First-principles data

ScFe2Pt9 in P4/mmm, Co substituting for Pt (site 4 of 4), 11.1% Co by GGA-PBEsol (remark: not the ground state) -> DOS near E_F (about ±0.4 eV) 0.815 states/eV per atom, DOS spin polarization near E_F -21.41 %, net spin magnetisation per cell 10.11 μ_B, largest atomic spin magnetic moment 3.296 μ_B
HfV8W3 intermetallic in P3m1, neutral hafnium-on-vanadium antisite (site 1 of 4), simulation box of 36 atoms by GGA-PBEsol -> DOS near E_F (about ±0.4 eV) 0.745 states/eV per atom
Ti5Mo3N4 (titanium molybdenum nitride) in Pmm2, niobium incorporated on the molybdenum sublattice (site 1 of 3), 1 in every 6 substituted by r²SCAN -> DOS near E_F (about ±0.4 eV) 0.625 states/eV per atom
CsCl-type ruthenium aluminide by r²SCAN -> DOS near E_F (about ±0.4 eV) 0.734 states/eV per atom
MnPd2Ga in P4/mmm by GGA-PBEsol -> DOS near E_F (about ±0.4 eV) 0.514 states/eV per atom, DOS spin polarization near E_F -59.71 %, largest atomic spin magnetic moment 3.849 μ_B
ZrTaO4 (zirconium tantalum oxide) in P-1, niobium incorporated on the zirconium sublattice, 1 in every 6 substituted by BEEF-vdW -> DOS near E_F (about ±0.4 eV) 0.262 states/eV per atom
Ca6PdAu5 in C2/m by optB88-vdW -> DOS near E_F (about ±0.4 eV) 0.573 states/eV per atom
Ti2CoNi2Si4 (titanium cobalt nickel silicide) in P3m1, neutral nickel vacancy (next to 5 Si and 3 Ti), simulation box of 36 atoms by GGA-PBEsol -> DOS near E_F (about ±0.4 eV) 0.379 states/eV per atom
TiCoPtCu intermetallic in Pmmm by r2SCAN+SOC -> DOS near E_F (about ±0.4 eV) 0.397 states/eV per atom
La3Pt3P2 (lanthanum platinum phosphide) in Cmcm by GGA-PBEsol -> DOS near E_F (about ±0.4 eV) 0.512 states/eV per atom, Hill shear modulus 35.63 GPa, Young's modulus (Voigt–Reuss–Hill average) 95.29 GPa, Voigt-Reuss-Hill Poisson ratio ν_VRH 0.337, longitudinal acoustic velocity (polycrystalline average) 3.795 km/s, polycrystalline transverse sound velocity 1.880 km/s
TiPd3Zn2 intermetallic in P4/mmm, neutral titanium vacancy, simulation box of 24 atoms by GGA-PBEsol -> DOS near E_F (about ±0.4 eV) 0.514 states/eV per atom, DOS spin polarization near E_F 0.70 %, net spin magnetisation per cell 0.361 μ_B, largest atomic spin magnetic moment 0.122 μ_B
SrZn2AlSi (strontium zinc aluminum silicide) in I4mm, neutral strontium vacancy, simulation box of 25 atoms by HSE06 -> DOS near E_F (about ±0.4 eV) 0.240 states/eV per atom
TiAg2Al9 in P4/mmm by GGA-PBEsol -> DOS near E_F (about ±0.4 eV) 0.414 states/eV per atom, Hill shear modulus 45.19 GPa, Young's modulus (Voigt–Reuss–Hill average) 117.5 GPa, C11 171.9 GPa, C12 68.19 GPa, C13 57.96 GPa
W in Pm-3n, Al substituting for W (12-fold site), 1 in 32 by r2SCAN+SOC -> DOS near E_F (about ±0.4 eV) 0.423 states/eV per atom
K8Na3Tl13 in R-3m, neutral K vacancy (12-fold site), 24-atom cell by r2SCAN+SOC -> DOS near E_F (about ±0.4 eV) 0.368 states/eV per atom
Ca2RhIr3Sn4 in P-4m2, neutral Sn vacancy (site 1 of 3), 30-atom cell by GGA-PBEsol -> DOS near E_F (about ±0.4 eV) 0.484 states/eV per atom
Sc2CuSe4 (scandium copper selenide) in I41/amd by HSE12s -> DOS near E_F (about ±0.4 eV) 0.358 states/eV per atom
Ca2PtZn3Ga4 in P-4m2 by N12 (remark: doubtful) -> DOS near E_F (about ±0.4 eV) 0.396 states/eV per atom
In6AsSb5 in P-1, silicon incorporated on the antimony sublattice (site 3 of 3), 1 in every 10 substituted by vdW-DF2 -> DOS near E_F (about ±0.4 eV) 0.588 states/eV per atom
CrNi5P (chromium nickel phosphide) in P4/mmm, selenium incorporated on the phosphorus sublattice, 1 in every 4 substituted by GGA-PBEsol -> DOS near E_F (about ±0.4 eV) 0.891 states/eV per atom, DOS spin polarization near E_F 57.26 %, net spin magnetisation per cell 12.49 μ_B, largest atomic spin magnetic moment 2.305 μ_B
anti-ThCr2Si2-type La2BiO2 by optB86b-vdW -> DOS near E_F (about ±0.4 eV) 0.166 states/eV per atom
In2Al2P3Sb in R3m, tellurium incorporated on the antimony sublattice, 1 in every 4 substituted by r²SCAN -> DOS near E_F (about ±0.4 eV) 0.188 states/eV per atom
HfIr6Si4 in P-6m2, neutral Hf-on-Ir antisite (12-fold site), 33-atom cell by r2SCAN+SOC -> DOS near E_F (about ±0.4 eV) 0.390 states/eV per atom
Cu2ZnAsS4 in I-42m, chlorine incorporated on the sulfur sublattice, 1 in every 16 substituted by r²SCAN -> DOS near E_F (about ±0.4 eV) 0.273 states/eV per atom
Ti3TaIn2C2 (titanium tantalum indium carbide) in P3m1, zirconium incorporated on the tantalum sublattice, 1 in every 4 substituted by r²SCAN -> DOS near E_F (about ±0.4 eV) 0.361 states/eV per atom
VAl12 intermetallic in Im-3 by r2SCAN-L -> DOS near E_F (about ±0.4 eV) 0.522 states/eV per atom
Y2AuZn3Ga4 intermetallic in C222, aluminum incorporated on the gallium sublattice (site 1 of 3), 1 in every 12 substituted by r2SCAN+SOC -> DOS near E_F (about ±0.4 eV) 0.302 states/eV per atom
ScZr3Co8 intermetallic in R3m, lutetium incorporated on the scandium sublattice, 1 in every 4 substituted by MS-PBEl -> DOS near E_F (about ±0.4 eV) 1.210 states/eV per atom
Hf2Ti3Al2C3 in R-3m, neutral Al vacancy, 40-atom cell by vdW-DF2 -> DOS near E_F (about ±0.4 eV) 0.427 states/eV per atom
orthorhombic copper germanium selenide, molybdenum incorporated on the copper sublattice, x_Mo = 25% by GGA-PBEsol -> DOS near E_F (about ±0.4 eV) 0.343 states/eV per atom
rocksalt niobium carbide in Fm-3m, ruthenium incorporated on the niobium sublattice, 1 in every 16 substituted by r2SCAN+SOC -> DOS near E_F (about ±0.4 eV) 0.396 states/eV per atom
PtPd4Ni4 intermetallic in I4/mmm, neutral nickel vacancy, simulation box of 27 atoms by GGA-PBEsol -> DOS near E_F (about ±0.4 eV) 1.503 states/eV per atom, DOS spin polarization near E_F -45.00 %, net spin magnetisation per cell 12.77 μ_B, largest atomic spin magnetic moment 0.835 μ_B